DFT results

Task: estimate the r²SCAN result for a Zn atom (bonded to 4 O; 3.49 Å from the defect) at an O vacancy holding one H (charge +1; as H on metal; the missing O was bonded to 1 Ga and 2 Zn; nearest metals Ga at 1.7 Å, Zn at 2.0 Å, Zn at 2.1 Å, Ga at 3.0 Å and Zn at 3.4 Å) in a-Ga-Zn-O (cation ratio Ga:Zn = 1:2) (remark: not checked against measurements; a learned potential made the glass; without the cell's charged background, about 0.2 eV higher per unit of positive charge; with the core hole its sign may differ).
Answer: initial-state Zn 1s binding-energy shift (relative to its element's mean in the defect-free film) -0.10 eV and initial-state Zn 1s binding-energy shift (relative to the same atom without the defect) 0.20 eV

Task: estimate the r²SCAN result for a Zn atom (bonded to 4 O; 2.61 Å from the defect) at interstitial H (charge +1; as a hydroxyl; nearest metals Ga at 2.4 Å, In at 2.5 Å, Zn at 2.6 Å, Zn at 2.7 Å and In at 3.2 Å) in amorphous In-Ga-Zn oxide (In:Ga:Zn = 2:1:3) (remark: not checked against measurements; a learned potential made the glass; includes a lasting rearrangement of the glass; without the cell's charged background, about 0.2 eV higher per unit of positive charge; with the core hole its sign may differ).
Answer: initial-state Zn 1s binding-energy shift (relative to its element's mean in the defect-free film) -0.20 eV and initial-state Zn 1s binding-energy shift (relative to the same atom without the defect) 0.23 eV